Calculated properties

Within HSE06 ΔSCF on r²SCAN+rVV10 geometries, a Cl atom (in AlClHO; bonded to Al; accepting an H bond from O) of the adsorbed product of the step O-AlMeCl* + H2O → O-AlCl(OH)* + CH4 (earlier: AlMe2Cl monomer binds at O-H and loses Me as CH4) on hydroxylated h-La2O3(0001) with 10.0 OH nm⁻² (at a coverage of 0.83/nm²) (remark: its lab check passed, but had no case like this; one of several forms of this termination; the surface is metastable, as it has a lower form; the product may have lower forms; a little less sure, as it converged slowly) is found to have a binding energy E_b of the chlorine 2p3/2 level with respect to the vacuum level of the surface without adsorbates (calibrated to one measured line) of 202.97 eV.
A Cl atom (in Cl3Nb; bonded to Nb, and to Si of the surface; Cl-Nb 2.54 Å, Cl-surface Si 2.28 Å) of reacted NbCl5 (split into Cl3Nb (on Ni and Si), Cl (on Si) and Cl (on Ni and Si)) on bare NiSi(010), in the setting Pnma, whose b is the shortest axis (coverage 0.89 per nm²) was studied in RPBE ΔSCF on r²SCAN+rVV10 geometries (remark: its lab check passed, but had no case like this; the thin slab distorts; the surface is metastable, as it has a lower form; other products may be lower), where its binding energy of the Cl 2p3/2 photoemission line (zero at the Fermi level, calibrated using one measured line) equals 198.88 eV.
Within HSE06 ΔSCF on r²SCAN+rVV10 geometries, a Cl atom (bonded to Al; accepting an H bond from O; Cl-Al 2.19 Å; one of 3 alike) of intact adsorbed Al2Cl6 on (0001)-oriented α-Al2O3 with its surface hydroxylated to 15.3 bridging OH per nm² (at a coverage of 0.73/nm²) (remark: its lab check passed, but had no case like this; partly dissociated, with a bond stretched by over 18%) is found to have a binding energy E_b of the chlorine 2p3/2 level with respect to the vacuum level of the surface without adsorbates (calibrated to one measured line) of 202.10 eV.
A Cl atom (in Cl3Si; bonded to Si; one of 2 alike) of reacted SiCl4 (split into Cl3Si (on Hf and O) and Cl (on Hf)) on HfO2(001) (monoclinic, fluorinated, bridging F: 7.6 nm⁻²) (at a coverage of 0.95/nm²) was studied in PBEsol ΔSCF on r²SCAN+rVV10 geometries (remark: its lab check passed, but had no case like this; one of several forms of this termination; the surface is metastable, as it has a lower form; other products may be lower), where its binding energy E_b of the chlorine 2p3/2 level with respect to the vacuum level of the surface without adsorbates (calibrated to one measured line) equals 205.57 eV.
Within r²SCAN ΔSCF on r²SCAN+rVV10 geometries, a Cl atom (in CH3AlCl; bonded to Al, and to Si of the surface) of reacted AlMe2Cl (split into CH3AlCl (on Si) and CH3 (on Si)) on Si(111)-2×2 with adatoms plus rest atoms, clean (at a coverage of 0.65/nm²) (remark: its lab check passed, but had no case like this; the real surface's full reconstruction is left out; other products may be lower) is found to have a binding energy E_b of the chlorine 2p3/2 level with respect to the vacuum level of the surface without adsorbates (calibrated to one measured line) of 204.71 eV.
Within HSE06 ΔSCF on r²SCAN+rVV10 geometries, a Cl atom (in ClH2Si; bonded to Si, and to Ti of the surface) of reacted SiH2Cl2 (split into ClH2Si (on O and Ti) and Cl (on Ti)) on clean anatase TiO2(101) surface (at a coverage of 0.86/nm²) (remark: its lab check passed, but had no case like this; other products may be lower) is found to have a binding energy E_b of the chlorine 2p3/2 level with respect to the vacuum level of the surface without adsorbates (calibrated to one measured line) of 205.05 eV.
A Cl atom (bonded to Si of the surface) of reacted HCl (split into Cl (on Si) and H (on N)) on clean β-Si3N4(10-10) surface (at a coverage of 0.76/nm²) was studied in r²SCAN ΔSCF on r²SCAN+rVV10 geometries (remark: its lab check passed, but had no case like this; other products may be lower), where its binding energy E_b of the chlorine 2p3/2 level with respect to the vacuum level of the surface without adsorbates (calibrated to one measured line) equals 205.45 eV.
Within RPBE ΔSCF on r²SCAN+rVV10 geometries, a Cl atom (in Cl4W; bonded to W, and to 2 W of the surface) of reacted WCl6 (split into Cl4W (on W) and 2 × Cl (on W)) on bare W(110) (coverage 0.88 per nm²) (remark: its lab check passed, but had no case like this; other products may be lower) is found to have a binding energy of the Cl 2p3/2 photoemission line (zero at the Fermi level, calibrated using one measured line) of 199.46 eV.
Within PBEsol ΔSCF on r²SCAN+rVV10 geometries, a Cl atom (in Cl3Ga; bonded to Ga; one of 2 alike) of reacted GaCl3 (inserted into a surface Ge-Si bond) on Si0.5Ge0.5(100)-(2×1) with the dangling bond of every dimer atom saturated by one H (at a coverage of 0.82/nm²) (remark: its lab check passed, but had no case like this; one random arrangement of the alloy; other products may be lower) is found to have a binding energy E_b of the chlorine 2p3/2 level with respect to the vacuum level of the surface without adsorbates (calibrated to one measured line) of 203.15 eV.
Within PBEsol ΔSCF on r²SCAN+rVV10 geometries, a Cl atom (in Cl2HOV; bonded to V; one of 2 alike) of the adsorbed product of the step O-VCl3* + H2O + H2O → O-VCl2(OH)* + HCl + H2O (earlier: VCl4 binds at O-H and loses Cl as HCl) on α-cristobalite SiO2 (101) with silanol number α_OH = 4.9 nm⁻² (single silanols) (at a coverage of 0.61/nm²) (remark: its lab check passed, but had no case like this; the product may have lower forms) is found to have a binding energy E_b of the chlorine 2p3/2 level with respect to the vacuum level of the surface without adsorbates (calibrated to one measured line) of 204.52 eV.
A Cl atom (bonded to Si) of intact adsorbed SiCl4 on (0001) surface of AlN with three fluorine atoms for every four outermost aluminum atoms (at a coverage of 1.00/nm²) was studied in HSE06 ΔSCF on r²SCAN+rVV10 geometries (remark: its lab check passed, but had no case like this; the slab has an unscreened polarization field; the slab's own field lowers the top's lines by roughly 0.55 eV against the substrate's; at best metastable, as a reacted form is lower; a bond of the surface opens), where its binding energy E_b of the chlorine 2p3/2 level with respect to the vacuum level of the surface without adsorbates (calibrated to one measured line) equals 207.00 eV.
Within PBEsol ΔSCF on r²SCAN+rVV10 geometries, a Cl atom (bonded to Si of the surface) of reacted SiCl4 (split into Cl3Si (on C and Si) and Cl (on Si)) on bare 4H-SiC(11-20) (coverage 0.93 per nm²) (remark: its lab check passed, but had no case like this; other products may be lower) is found to have a binding energy E_b of the chlorine 2p3/2 level with respect to the vacuum level of the surface without adsorbates (calibrated to one measured line) of 204.24 eV.